First-principles data

[ωB97M-V/SMD//B3LYP-D4] the aqueous cleavage of the Si-O bond of SiF3-OH by OH⁻, 3 further explicit waters, etchant at 1 mol/L, associative path (remark: this method missed its lab check): G(reactant complex) − G(separated reactants) at 25 °C = -48.4 kJ mol⁻¹, Gibbs activation energy ΔG‡ of TS1 measured from the separate reactants (2 H transfers with formation of the Si-O bond, 25 °C) = -2.4 kJ mol⁻¹, ΔG(INT1, adduct) at 25 °C relative to separated reactants = -78.0 kJ mol⁻¹, ΔG(separated reactants → transition state 2) for forming the Si–O bond at 25 °C = -41.8 kJ mol⁻¹, Gibbs free energy of the second intermediate (adduct) relative to the separated reactants at 25 °C = -44.5 kJ mol⁻¹, ΔG(TS3, 2 H transfers) vs. separated reactants at 25 °C = -10.1 kJ mol⁻¹
[HSE06 on r2SCAN+rVV10 geometries] m-Hf0.5Zr0.5O2 (110) slab in vacuum (P21/c, 5 cation layers), alternating Hf and Zr planes, bare surfaces (remark: not checked against measurements; the k-mesh can miss a band edge): electron affinity χ referenced to the bulk CBM on the side with the higher vacuum level = 1.50 eV, bulk-based EA of the surface with the lower E_vac = 1.41 eV
[transition-state theory on optB88-vdW//r2SCAN+rVV10] amorphous Al2O3 with 7.2 OH per nm², reaction O-H* + MoCl5 → O-MoCl4* + HCl at a full inhibitor layer of 1,3-diisopropylimidazol-2-ylidene (bound by IiPr → IiPr*; 0.9 per nm²), 1.11 nm² cell, gas at 10 Pa (remark: not checked against measurements; one patch of a glass that a learned potential made; the slab has a lower form; with estimated vibrations): base-10 logarithm of the per-site net rate in s⁻¹ at 250 °C, assuming no competing reactions = 4.1, base-10 logarithm of the per-site net rate in s⁻¹ at 400 °C, assuming no competing reactions = 4.1, base-10 logarithm of the per-site net rate in s⁻¹ at 550 °C, assuming no competing reactions = 4.0
[r2SCAN+rVV10] HBr on Si(110) terminated by one H atom per surface Si atom, molecularly adsorbed at 0.80 per nm² (remark: not checked against measurements): E_ads (negative for stable adsorption) = -0.15 eV
[transition-state theory on r2SCAN+rVV10] clean (110) surface of tungsten, reaction HfCp2Cl2 → C10H9Cl2Hf* + H* (by C-H scission; HfCp2Cl2 = dichlorobis(cyclopentadienyl)hafnium) at a full inhibitor layer of bis(dimethylamino)dimethylsilane (bound by SiMe2(NMe2)2 → SiC4H12N* + C2H6N*; 1.3 per nm²), surface cell area 1.48 nm², p = 10 Pa (remark: not checked against measurements; the inhibitors move aside, over an unknown barrier; with estimated vibrations): Arrhenius activation energy Ea with the adsorbed state as initial state, T = 250 °C = 1.23 eV, log10 of the frequency factor for reaction of the adsorbed molecule in s⁻¹ at 250 °C = 12.0, log10 of the first-order rate constant for reaction of the adsorbed species, in s⁻¹, at 250 °C = 0.1, lg(k_rev/s⁻¹), T = 250 °C = 1.6, decadic logarithm of the reaction probability per incident molecule at 250 °C = -14.2
[optB88-vdW//rev-vdW-DF2] step in which adsorbed Sc(CH3)Br2 and adsorbed H react to give adsorbed ScBr2 and adsorbed CH4 on Al/Sc-terminated Al3Sc(111) (remark: this method puts whole depositions too far uphill): ΔrE for separately adsorbed species = 0.12 eV
[r2SCAN+rVV10] ZrO2 (polar orthorhombic, Pca2_1) with Sc on 6.25% of cation sites and O-site vacancies of which 1.56% of O sites are compensating and 1.56% uncompensated, no applied stress, Zr30Sc2O62 quasirandom supercell (one configuration), homogeneous reversal via polar-spacer layer interchange: volume per cation site (TS) = 33.80 Å³, calculated band gap Eg (at the transition state) = 1.4 eV
[PBE0-D3(BJ)//ωB97X-D3(BJ)] gas-phase reaction Hf(CH3O)(MeCp)2(CH3) + C6H5OH → Hf(OC6H5)(CH3O)(MeCp)2 + CH4, second reactant: a molecular model of a phenolic hydroxyl; surface modeled: an oxidised carbon mask, or a resist (remark: not checked against measurements): enthalpy of reaction at 298 K = -172.5 kJ mol⁻¹
[r2SCAN+rVV10] H2O/α-cristobalite SiO2(101) with 4.9 NH2 nm⁻², molecularly adsorbed at 0.61 per nm² (remark: the surface is metastable, as it has a lower form): O-H(ads)···N hydrogen bond length (shortest, H···N) = 2.21 Å, largest change in O-H bond length on adsorption = 0.011 Å
[ωB97X-D3(BJ)] gaseous Ta(NMe2)4⁻, singlet, anion of: tetrakis(dimethylamido)tantalum (remark: the ion is at best metastable): ZPVE = 8.892 eV
[DFT (PBEsol)] Lu- and Nb-codoped o-ZrO2 (Pca2₁), Lu at 6.25% and Nb at 6.25% of the cation sublattice, zero external stress, one Zr28Lu2Nb2O64 SQS supercell, one domain, index 1 for the long axis and 3 for the polar axis, pointing along P relative to fluorite (remark: not checked against measurements): d33 piezoelectric coefficient = -2.4 pm/V, d31 piezoelectric coefficient = -3.0 pm/V, d32 piezoelectric coefficient = -3.0 pm/V, d15 piezoelectric coefficient = -3.3 pm/V, d24 piezoelectric coefficient = 10.3 pm/V, d33,f of a substrate-clamped film along the c axis = -4.36 pm/V
[ωB97M-V without VV10//ωB97X-D3(BJ)] gaseous ZnMe(StBu), name: (tert-butanethiolato)(methyl)zinc (remark: not checked against measurements): orientationally averaged static electronic polarizability = 16.6 Å³
[scalar-relativistic r2SCAN] single gas-phase pair of neutral Co atoms, lowest-energy spin-unrestricted solution found (remark: spin-contaminated, so the true ground state's may differ): Nα − Nβ at R = 0.5 Å = 2
[DFT (PBEsol)] wurtzite AlN alloyed with B at 16.7% of the cation sites, (0001)-oriented film at -3% epitaxial strain, biaxial, one Al40B8N48 special quasirandom structure, uniform switching through the hexagonal layered (h-BN-type) phase (remark: the same calculation in r2SCAN+rVV10 missed its lab check; real films switch at far lower fields): theoretical intrinsic coercivity from the steepest slope of the polarization-reversal path, forward = 48.5 MV/cm, intrinsic coercive field from the maximum slope of the switching path, backward = 48.2 MV/cm
[DFT (r2SCAN)] monoclinic (P21/c) Hf0.5Zr0.5O2 with Gd on 6.25% of the cation sites, Ce on 3.12% of the cation sites and compensating vacancies on 1.56% of the O sites, stress-free, one quasi-random Zr15Hf14Gd2CeO63 cell (remark: not checked against measurements): smallest of the three pseudocubic lattice parameters = 5.188 Å, pseudocubic lattice parameter bpc, with apc ≤ bpc ≤ cpc = 5.220 Å, pseudocubic long-axis length = 5.361 Å
[LAK on r2SCAN geometries] amorphous InGaZnO4 of low density (4.75 g/cm³), Ga atom (bonded to 4 O; 3.19 Å from the defect) at an O vacancy holding two H (charge 0; as two H on metals; the missing O was bonded to 2 In and 1 Ga; nearest metals Ga at 1.7 Å, In at 2.0 Å, In at 2.4 Å, Ga at 3.3 Å and Zn at 3.8 Å) (remark: such values missed their lab check; a learned potential made the glass): nuclear quadrupole coupling constant C_Q of ⁷¹Ga = 11.5 MHz
[ωB97M-V//ωB97X-D3(BJ)] gaseous VH4⁺, triplet, rearranged, cation of: vanadium tetrahydride (remark: the singlet is spin-contaminated, so the true gap may differ much): ΔE(triplet → singlet) excluding zero-point energy = 0.45 eV
[optB88-vdW//rev-vdW-DF2] CH3NH2* decomposition to CH3* and NH2* over the N-terminated (10-11) facet of epsilon-TaN (remark: the same calculation in rev-vdW-DF2 missed its lab check): Ea from the adsorbed reactant = 1.64 eV, apparent activation energy relative to the gas-phase reactant = -0.30 eV
[optB88-vdW//rev-vdW-DF2] reaction Si(CH3)2(OC(CF3)(CHC(CF3)(O)))* → hfac* + Si(CH3)2* on Ru(0001), hfac: hexafluoroacetylacetonate (remark: not checked against measurements): ΔrE for separately adsorbed species = 0.17 eV
[DFT (r2SCAN)] ruthenium aluminide (Pm-3m, cubic), substrate-free layer, 0.42 nm thick, parallel to the (110) plane, 2-atomic-layer-thick film: relaxed d_1,2 (top layer = 1) = 2.175 Å
[r2SCAN+rVV10] (Y,Ta)-codoped Hf0.5Zr0.5O2 in the non-polar Pbcn phase, with Y on 6.25% and Ta on 6.25% of cation sites, no applied stress, one SQS realization with cell contents Hf14Zr14Y2Ta2O64 (remark: not checked against measurements): ΔE vs. Pca2_1 = 79.7 meV per formula unit
[hybrid DFT (HSE06)] polar orthorhombic Hf0.5Zr0.5O2 (space group 29) with a cation-site Ce fraction of 3.12%, zero external stress, one Zr16Hf15CeO64 SQS supercell, one domain, index 1 for the long axis and 3 for the polar axis, pointing along P relative to fluorite (remark: not checked against measurements): elastic modulus C11 = 360 GPa, elastic modulus C22 = 411 GPa, elastic modulus C33 = 402 GPa, elastic modulus C23 = 133 GPa, elastic modulus C13 = 105 GPa, elastic modulus C12 = 140 GPa
[r2SCAN+rVV10] amorphous phase of MgSiO3, reaction Si-O + NH3 → Si-NH2 + H-O of one molecule with one Si-O bond, one 1.63 Å bond taken as typical, in a 125° Si–O–Si linkage with 4 O on the attacked Si and 2 Si on the leaving-group O, reactant state with the molecule nearby (remark: a learned potential made the glass; other bonds change too): d(Si–O) between the attacked and leaving atoms = 1.63 Å, Si···N separation of the attacked centre and the guest molecule's N = 4.17 Å, distance between the N of the molecule and the transferred H = 1.02 Å, r(leaving O···transferred H) = 3.16 Å
[r2SCAN+rVV10] β-Si3N4(0001) with a mixed termination of 6.0 NH2 nm⁻² and 6.0 NH nm⁻², etch step (*N)2(*NH)SiCl + H2O(g) → (*N)2SiCl(OH)···*NH2 (H2O adding across the Si-N back bond (to *NH)), simulation cell of 1.50 nm² (remark: charges from the smooth valence density): total Bader charge of the gas-derived atoms at the transition state = -0.19 e